Calculated properties

Formula & Space group & Theory & Distance to the next valence band [eV] \\
\hline
C12H6F2N2O2 & P-1 & r2SCAN+rVV10 & 0.44 \\